Computed values

r2SCAN predicts that FeIr4In3 in P4/mmm (+2.4% equibiaxial strain in (001)) has a net spin moment of 0.61 Bohr magnetons per atom.